First-principles data

formula; case; theory; remark; minimum removal energy over the sites sampled, any ligands coming from the surface [eV]
initially bare amorphous HfO2, after adsorbing 15.1 HF per nm²; removal of one surface atom as H2O(g), 1.20 nm² cell; RPBE//r2SCAN+rVV10; "not checked against measurements; a rebuilt layer, which a real surface needn't reach; an upper bound; one patch of a glass that a learned potential made"; 0.51
GaN(10-10) with one NH2 on each top Ga and one H on each top N, after adsorption of 1.0 HCl per nm²; removal of one surface atom as NH3(g), cell area 0.99 nm²; HSE06//r2SCAN+rVV10; "not checked against measurements; an upper bound"; 0.22
Ge(110), with one H on each top Ge atom, after adsorbing 8.8 H per nm²; removal of one surface atom as GeH4(g), 1.36 nm² cell; rev-vdW-DF2//r2SCAN+rVV10; "not checked against measurements; a rebuilt layer, which a real surface needn't reach; an upper bound"; 1.06
restructured, hydroxylated tetragonal-phase SrTiO3(001) slab, SrO-terminated, with OH bridging pairs of Sr and lattice OH, with 6.6 HCl per square nanometre adsorbed; removal of one surface atom as H2O(g), cell area 1.21 nm²; rev-vdW-DF2//r2SCAN+rVV10; "not checked against measurements; a rebuilt layer, which a real surface needn't reach; an upper bound"; 1.02
4H-SiC(000-1), with one H on each top C atom, after adsorbing 6.1 HF per nm²; removal of one surface atom as SiF4(g), 0.98 nm² cell; rev-vdW-DF2//r2SCAN+rVV10; "not checked against measurements; a rebuilt layer, which a real surface needn't reach; an upper bound; on the hexagonally stacked one of this polytype's two terraces"; 2.78
initially bare anatase TiO2(001), after adsorbing 7.0 HBr per nm²; removal of one surface atom as H2O(g), 1.28 nm² cell; RPBE//r2SCAN+rVV10; "not checked against measurements; a rebuilt layer, which a real surface needn't reach; an upper bound; the starting surface has a lower form"; 0.44
Br adsorbed on clean Rh(111), coverage 12.1 nm⁻²; removal of one surface atom as RhBr2(g), cell area 0.75 nm²; RPBE//r2SCAN+rVV10; "not checked against measurements; a rebuilt layer, which a real surface needn't reach; an upper bound; r2SCAN+rVV10's magnetism here may be an artefact"; 1.86
single-layer MoS2 with 5.7 adsorbed F atoms per nm²; removal of one surface atom as S2F(g), cell area 1.40 nm²; r2SCAN+rVV10; "not checked against measurements; a rebuilt layer, which a real surface needn't reach; an upper bound; its electronic state is in doubt"; 0.08
O adsorbed on clean GaAs(110), coverage 2.2 nm⁻²; removal of one surface atom as AsO(g), cell area 1.35 nm²; r2SCAN+rVV10; "not checked against measurements; a rebuilt layer, which a real surface needn't reach; an upper bound"; 4.64
F adsorbed on clean Ag(111), coverage 20.8 nm⁻²; removal of one surface atom as Ag(g), cell area 0.86 nm²; RPBE//r2SCAN+rVV10; "not checked against measurements; a rebuilt layer, which a real surface needn't reach; an upper bound"; 2.07
O adsorbed on clean Ta(110), coverage 19.6 nm⁻²; removal of one surface atom as Ta(g), cell area 0.92 nm²; r2SCAN+rVV10; "not checked against measurements; a rebuilt layer, which a real surface needn't reach; an upper bound"; 8.81
I adsorbed on clean Ru(0001), coverage 5.3 nm⁻²; removal of one surface atom as Ru(g), cell area 0.76 nm²; rev-vdW-DF2//r2SCAN+rVV10; "not checked against measurements; an upper bound"; 8.68